PBEsol gives a (010) slab of Sn₂Si₃C₄Ge in Imm2 (3.4 Å film) a surface energy σ of 0.9 J m⁻².
rVV10 predicts that a P substitutional on S (site 2 of 8) in TiMo₂VS₈ in P3m1 (1 in 24) has a ΔE_sub of 2.0 eV.
PBEsol gives a (112̄0) slab of Zr₂InN in R3̄m (6.5 Å film) a near-Fermi-level density of states (DOS, window half-width ≈ 0.2 eV) of 0.626 states/eV per atom.
PBEsol+DMFT gives Mn₃CuAl₄ in P4/mmm a largest long-lived d-shell local moment in the paramagnetic state of 2.515 μ_B and a maximum short-time (τ = 0) d-shell moment of 2.933 μ_B.
HSE06 gives a Ge substitutional on Ga in chalcopyrite copper gallium ditelluride (25% Ge) a computed ε(lowest unoccupied) − ε(highest occupied) of 0.000 eV.
PBEsol gives a (001) slab of CaPd₄P₂ in P4₂/mnm (3.7 Å film) a surface energy σ of 1.4 J m⁻².
optB88-vdW gives Zr₂GaSb₃ in P4̄m2 a near-Fermi-level density of states (DOS, window half-width ≈ 0.4 eV) of 0.388 states/eV per atom.
r2SCAN predicts that a (110) slab of CoPdZn₂ in P4/mmm (4.1 Å film) has a near-Fermi-level density of states (DOS, window half-width ≈ 0.2 eV) of 0.424 states/eV per atom, a spin polarization ratio near the Fermi energy of -13.14 % and a largest single-site spin moment (m_max) of 1.937 μ_B.
LDA predicts that Pd₈Zn₂Se in P4/mmm has a near-Fermi-level density of states (DOS, window half-width ≈ 0.4 eV) of 0.683 states/eV per atom.
PBEsol predicts that an Y substitutional on Sr in SrPtAs in I4₁md (1 in 10) has a near-Fermi-level density of states (DOS, window half-width ≈ 0.4 eV) of 0.386 states/eV per atom.
r2SCAN gives Ba₂AgPd₃Zn₄ in C222 a mass density of 7.433 g cm⁻³, a ⟨d_NN⟩ of 2.733 Å, a lattice constant a of 6.449 Å, a unit cell dimension b of 10.15 Å, a lattice parameter c of 6.578 Å and an average nearest-neighbor distance around Ag (CN = 4) of 2.637 Å.
HSE06 gives a (110) slab of VMo in Fd3̄m (17.2 Å film) (remark: doubtful: it includes the strain energy of another functional's geometry) a surface energy σ of 3.0 J m⁻².
WC predicts that a (100) slab of InAu₅Sb₂ in P2₁/m (9.7 Å film) has a work function φ of 4.4 eV.
HSE06 gives Pb₄SnSe₂STe₂ in Amm2 a computed bandgap energy of 0.8 eV.
vdW-DF3-opt2 gives a (100) slab of Ba₄Sr₃Ca₂ in C2/m (9.0 Å film) a computed bandgap energy of 0.0 eV.
r2SCAN gives TiW₂CrN₂ in P4mm a lattice constant a of 2.979 Å, a lattice parameter c of 7.535 Å, a mass density of 12.31 g cm⁻³, a ⟨d_NN⟩ of 2.088 Å and a shortest nearest-neighbor distance of 1.984 Å.